First-principles data

Calculations on the reaction SiH2Cl* → SiH2* + Cl* (decomposition of an adsorbed fragment; the group's Cl moves to a surface Si atom that is three or more bonds from its site, and its Si atom bonds to a surface Si atom that is two bonds from its site) at the two atoms of one dimer (Si-SiH2Cl and Si-Cl) on otherwise clean silicon (001)-(2×1) surface (2.36 nm² cell) with RPBE//r²SCAN+rVV10 (remark: r2SCAN+rVV10 missed its lab check on barriers; a state with two lone dangling bonds may have a lower, spin-polarized form) yield an activation energy of 0.84 eV and an activation energy for the back reaction of 1.12 eV.
With rev-vdW-DF2//r²SCAN+rVV10, we obtain for the reaction O-H* + BCl3 → O-BCl2* + HCl (first ligand exchange) on non-crystalline SiO2 with 4.1 surface OH per nm² (1.45 nm² cell) (remark: r2SCAN+rVV10 missed its lab check on barriers; one patch of a glass that a learned potential made) an activation energy from the adsorbed state of 0.30 eV, an energy of the transition state above the separated reactants of -0.41 eV, a backward barrier from an intermediate of 0.34 eV and an energetic span of the reaction path, desorption included (largest rise from any state to a later one) of 0.33 eV.
With rev-vdW-DF2//r²SCAN+rVV10, we obtain for the etch step (*Si)2(*SiF)GeF + HF(g) → (*Si)(*SiF)GeF2 + *SiH (HF breaking the Ge-Si back bond) on Si0.5Ge0.5(100)-2×1 capped with one F per dimer atom (at a site where one Ge atom starts bonded to F at 1.74, Si at 2.40, Si at 2.41, Si at 2.46 Å, 1.22 nm² cell) (remark: r2SCAN+rVV10 missed its lab check on barriers; one random arrangement of the alloy) an activation energy from the adsorbed state of 1.73 eV, a ΔETS (relative to the separated reactants) of 1.24 eV and an energy barrier for the back reaction of 1.17 eV.
With optB88-vdW//r²SCAN+rVV10, we obtain for the reaction C5HF6O2* + H* → Hhfac at a full inhibitor layer of hexafluoroacetylacetone (enol) (bound by Hhfac + NH2* → C5HO2F6* + NH3; 1.7 per nm²) on amorphous Si3N4, surface groups: 4.3 NH2/nm² + 4.3 NH/nm² (1.16 nm² cell) (remark: r2SCAN+rVV10 missed its lab check on layers' densities and losses; its edge-sharing tetrahedra may be unusually reactive; one patch of a glass that a learned potential made; the slab has a lower form) an activation barrier of 3.62 eV, a reaction energy to the adsorbed products of 3.20 eV, an E_rxn, separated final state of 4.16 eV and a byproduct desorption energy, E_des of 0.96 eV.